Pd5Al3 (Pbam, #55), Li incorporated on the Al sublattice (LiAl) (8-fold site), 1 in 12 by r²SCAN => density of states within about 0.4 eV of the Fermi energy 0.285 states/eV per atom
CaZnIn (P31m, #157), Ag incorporated on the Zn sublattice (AgZn), 1 in 9 by r²SCAN+rVV10 => density of states within about 0.4 eV of the Fermi energy 0.551 states/eV per atom
Zr4CoGa (P4/mcc), neutral Zr-on-Ga antisite, 24-atom cell by PBEsol => density of states within about 0.4 eV of the Fermi energy 1.186 states/eV per atom
NpIr2Si2 (Cmme, #67), neutral vacancy on the Si sublattice (VSi) (4-fold site), 30-atom cell by r²SCAN+SOC (remark: not the ground state) => density of states within about 0.4 eV of the Fermi energy 0.646 states/eV per atom, net spin magnetization integrated over the cell 20.52 μB, maximum local spin moment 3.411 μB, highest atom-resolved orbital moment mL in absolute value 1.561 μB
FePd2Ni7 (P2/m, #10), Co incorporated on the Pd sublattice (CoPd), 1 in 6 by PBEsol => density of states within about 0.4 eV of the Fermi energy 1.244 states/eV per atom, spin polarization P close to the Fermi level -58.57 %, net spin magnetization integrated over the cell 24.97 μB, maximum local spin moment 2.762 μB
Ca4MgAg3 (P4/mmm, #123), neutral vacancy on the Ca sublattice (VCa), 32-atom cell by PBEsol => density of states within about 0.4 eV of the Fermi energy 0.689 states/eV per atom
Ta15Ru (Pm-3m, #221), neutral vacancy on the Ta sublattice (VTa) (site 3 of 4), 32-atom cell by PBEsol => density of states within about 0.4 eV of the Fermi energy 1.113 states/eV per atom
V4InAlC2 (P-6m2, #187) by PBEsol => density of states within about 0.4 eV of the Fermi energy 0.601 states/eV per atom
Ta2NbMo2S10 (P1, #1), I incorporated on the S sublattice (IS) (site 5 of 10), 1 in 20 by optB86b-vdW => density of states within about 0.4 eV of the Fermi energy 0.402 states/eV per atom
Sr2Ru3O8 (C2/m, #12) by r²SCAN => density of states within about 0.4 eV of the Fermi energy 0.280 states/eV per atom, spin polarization P close to the Fermi level -89.39 %, maximum local spin moment 1.307 μB
MgLa5Sc2 (I4mm, #107), In incorporated on the Mg sublattice (InMg), 1 in 4 by rev-vdW-DF2 => density of states within about 0.4 eV of the Fermi energy 1.251 states/eV per atom
V15Ru (Pm-3m) by HSE06 => density of states within about 0.4 eV of the Fermi energy 1.167 states/eV per atom
r-TiAl2, Bi incorporated on the Ti sublattice (BiTi), 1 in 8 by r²SCAN-L => density of states within about 0.4 eV of the Fermi energy 0.522 states/eV per atom
Hf2TaMoSi2 (Pmc21, #26), neutral vacancy on the Ta sublattice (VTa), 24-atom cell by HSEsol => density of states within about 0.4 eV of the Fermi energy 0.293 states/eV per atom
NbRh3 (Pm-3m, #221) by vdW-DF-cx => density of states within about 0.4 eV of the Fermi energy 0.611 states/eV per atom
Zr3AuC (Cmcm, #63) by r²SCAN => density of states within about 0.4 eV of the Fermi energy 0.605 states/eV per atom